Al6CuRh (space group No. 187) by r²SCAN → density 4.492 g/cm³, mean distance to the nearest neighbour 2.482 Å, lattice constant a 4.296 Å, lattice constant c 7.594 Å, mean distance from the Rh site to its 11 nearest neighbours 2.663 Å
LaLi5 (space group F-43m) by r²SCAN → density 2.033 g/cm³, mean distance to the nearest neighbour 3.057 Å, lattice constant a 8.278 Å, mean distance from the Li site to its first shell of neighbours 3.142 Å
AgZn2GaO4 (space group C2) by r²SCAN → density 6.091 g/cm³, mean distance to the nearest neighbour 1.951 Å
MnGeBr4 (space group No. 12) by r2SCAN+rVV10 → density 4.435 g/cm³, mean distance to the nearest neighbour 2.710 Å, lattice constant a 12.72 Å, lattice constant b 3.903 Å, lattice constant c 6.856 Å, β of the conventional cell 100.4 °
S (space group No. 136) by r2SCAN+D3(BJ) → density 2.304 g/cm³, mean distance to the nearest neighbour 1.884 Å, lattice constant a 5.611 Å, lattice constant c 2.936 Å, mean distance from the S site to its first shell of neighbours 1.884 Å [measured: S (rhombic α, Fddd): density = 2.07 g/cm³ (293 K)]
CsTlRuBr6 (space group P4/nmm) by r²SCAN → density 5.255 g/cm³, mean distance to the nearest neighbour 2.750 Å, lattice constant a 7.462 Å, lattice constant c 10.42 Å
Bi2Sr2O2Se3 (space group No. 12) by HSE → density 6.413 g/cm³, mean distance to the nearest neighbour 2.444 Å, lattice constant a 13.60 Å, lattice constant b 4.093 Å, lattice constant c 9.621 Å, β of the conventional cell 123.5 °
PbNb6Ti (space group No. 38) by r²SCAN → density 9.069 g/cm³, mean distance to the nearest neighbour 2.835 Å, lattice constant a 3.418 Å, lattice constant b 9.312 Å, lattice constant c 9.347 Å, mean distance from the Pb site to its 14 nearest neighbours 3.138 Å
SnNi (space group No. 12) by r²SCAN → density 8.999 g/cm³, mean distance to the nearest neighbour 2.569 Å, lattice constant a 12.65 Å, lattice constant b 4.097 Å, lattice constant c 5.175 Å, β of the conventional cell 102.4 °
TlScS2 (space group No. 166) by GGA-PBEsol → density 5.849 g/cm³, mean distance to the nearest neighbour 2.716 Å, lattice constant a 3.740 Å, lattice constant c 22.05 Å, mean distance from the Sc site to its 6 nearest neighbours 2.579 Å
AlNiCoNb (space group No. 216), (001) plane strained biaxially by -1% by GGA-PBEsol → density 7.700 g/cm³, mean distance to the nearest neighbour 2.553 Å, shortest distance from Ni to its first shell of neighbours 2.553 Å, longest distance from Ni to its first shell of neighbours 2.553 Å, strain normal to the (001) plane 1.672 %
GdOH (space group R-3m) by GGA-PBEsol → density 7.448 g/cm³, mean distance to the nearest neighbour 2.285 Å, lattice constant a 3.795 Å, lattice constant c 18.68 Å, mean distance from the Gd site to its 8 nearest neighbours 2.335 Å
Cu4IrW (space group No. 216) by r²SCAN → density 14.23 g/cm³, mean distance to the nearest neighbour 2.486 Å, lattice constant a 6.650 Å, mean distance from the W site to its 16 nearest neighbours 2.788 Å
HgCd2BeS4 (space group No. 121) by HSE → density 5.269 g/cm³, mean distance to the nearest neighbour 2.286 Å, lattice constant a 5.635 Å, lattice constant c 11.17 Å, mean distance from the Be site to its 4 nearest neighbours 2.126 Å
CdBr2 (space group I-42d) by r²SCAN → density 4.305 g/cm³, mean distance to the nearest neighbour 2.627 Å, lattice constant a 5.958 Å, lattice constant c 11.83 Å, mean distance from the Cd site to its 4 nearest neighbours 2.627 Å [measured: CdBr2 (hexagonal): density = 5.192 g/cm³]
RuW2 (space group No. 63) by r²SCAN → density 17.04 g/cm³, mean distance to the nearest neighbour 2.709 Å, lattice constant a 3.857 Å, lattice constant b 12.16 Å, lattice constant c 3.897 Å, mean distance from the Ru site to its 8 nearest neighbours 2.742 Å